Relaxed structures from a DFT study of the gas-phase addition MoO2Cl2 + HBr → MoO(OH)BrCl2

They can include metastable forms and fragments. Learned potentials proposed many of the starting structures.

A free molecule (1 Br, 2 Cl, 1 H, 1 Mo and 2 O atoms, singlet), relaxed in ωB97X-D3(BJ):
7
pbc="F F F"
Mo -0.382 -0.086 0.053
Br 1.255 -1.295 -1.375
Cl -1.671 -0.25 -1.814
Cl -1.21 1.992 0.39
O 1.142 0.277 1.025
H 2.02 0.495 0.683
O -1.154 -1.133 1.039
